Calculated properties

compound & symmetry & system & method & result \\
\hline
Al1 Cu1 Sr2 & R3m, rhombohedral & - & HSE & density of states within about 0.2 eV of the Fermi level 0.734 states/eV per atom; mean Fermi velocity 4.010 10⁵ m/s \\
As1 C2 Hf4 Se1 & P-6m2, hexagonal & - & PBEsol+SOC & density of states within about 0.2 eV of the Fermi level 0.335 states/eV per atom \\
Al1 Ba1 Ga2 Zn2 & P-3m1, trigonal & same cell size and shape as BaMgZn2Ga2 & PBEsol+D3(BJ) & density of states within about 0.2 eV of the Fermi level 0.455 states/eV per atom \\
C2 Ta3 V1 & Pm, monoclinic & same cell size and shape as Ta3NbC2 & DFT-LDA & density of states within about 0.2 eV of the Fermi level 0.363 states/eV per atom \\
Cu2 Ge1 Pt3 & Cmmm, orthorhombic & - & HSEsol & density of states within about 0.2 eV of the Fermi level 0.239 states/eV per atom \\
Mg2HfZn3 & P4/mmm & - & DFT-LDA & density of states within about 0.2 eV of the Fermi level 0.341 states/eV per atom \\
WMoRu & P4/nmm & - & HSE12s & density of states within about 0.2 eV of the Fermi level 0.454 states/eV per atom \\
C1 N3 Ta1 W3 & Pmm2, orthorhombic & same cell size and shape as VW3CN3 & HSE & density of states within about 0.2 eV of the Fermi level 0.297 states/eV per atom \\
Cu4 Sb1 & I4/m, tetragonal & - & HSE12 & density of states within about 0.2 eV of the Fermi level 0.221 states/eV per atom \\
Al1 N2 Zr1 & I4_1/amd, tetragonal & - & GGA-PBEsol & density of states within about 0.2 eV of the Fermi level 0.231 states/eV per atom; shear modulus (Hill average) 162.4 GPa; Young's modulus (Hill average) 401.3 GPa; elastic constant C11 462.3 GPa; elastic constant C12 135.6 GPa; elastic constant C13 135.1 GPa \\
ordered ZnGa0.5Al0.5 & C2/m, monoclinic & at 12 GPa & r²SCAN & density of states within about 0.2 eV of the Fermi level 0.266 states/eV per atom; mean Fermi velocity 14.49 10⁵ m/s \\
N2 Sr1 Ta1 & R-3m, rhombohedral & same cell size and shape as CaTaN2 & r²SCAN & density of states within about 0.2 eV of the Fermi level 0.321 states/eV per atom; mean Fermi velocity 6.000 10⁵ m/s \\
BaLa3Pd & Pm-3m & on the lattice of BaSr3Pd & GGA-PBEsol & density of states within about 0.2 eV of the Fermi level 2.425 states/eV per atom \\
CdP2 (cadmium diphosphide) & P-3m1, trigonal & - & SOGGA & density of states within about 0.2 eV of the Fermi level 0.164 states/eV per atom; mean Fermi velocity 6.010 10⁵ m/s \\
In1 Sn1 Ti6 & P-6m2, hexagonal & - & HISS & density of states within about 0.2 eV of the Fermi level 0.490 states/eV per atom \\
Ba1 Ge3 Pd1 & I4mm, tetragonal & at 1 GPa & GGA-PBEsol & density of states within about 0.2 eV of the Fermi level 0.377 states/eV per atom \\
GeSi5C2 & Pmm2 & +3.6% uniaxial strain along [100], other dimensions held & r2SCAN+SOC & density of states within about 0.2 eV of the Fermi level 0.040 states/eV per atom; energy relative to the unstrained cell 15.01 meV/atom; uniaxial stress, positive in tension 8.683 GPa \\
AuCu & I41/amd & - & PBEsol+SOC & density of states within about 0.2 eV of the Fermi level 0.296 states/eV per atom \\
Mg2Pd3Sb & P-3m1 & +2.4% biaxial strain in the (0001) plane & vdW-DF & density of states within about 0.2 eV of the Fermi level 0.348 states/eV per atom; mean in-plane stress, positive in tension 3.688 GPa \\
As2 La1 Pd1 & R-3m, rhombohedral & - & HSE & density of states within about 0.2 eV of the Fermi level 0.475 states/eV per atom; mean Fermi velocity 4.156 10⁵ m/s \\
As1 Ni5 Si1 & P4/mmm, tetragonal & -0.5% uniaxial deformation along [001] & HSE03 & density of states within about 0.2 eV of the Fermi level 0.443 states/eV per atom; energy relative to the unstrained cell 0.113 meV/atom; uniaxial stress, positive in tension -0.517 GPa \\
Mg1 Zn5 & R32, rhombohedral & - & DFT-LDA & density of states within about 0.2 eV of the Fermi level 0.238 states/eV per atom \\
Al1 Mg1 Ni2 & P4/mmm, tetragonal & +1.5% uniaxial deformation along [110] & HSE12s & density of states within about 0.2 eV of the Fermi level 0.390 states/eV per atom; mean Fermi velocity 6.754 10⁵ m/s; energy relative to the unstrained cell 1.604 meV/atom; uniaxial stress, positive in tension 2.640 GPa \\
CoGe2 & Pnnm & - & mBEEF & density of states within about 0.2 eV of the Fermi level 0.388 states/eV per atom \\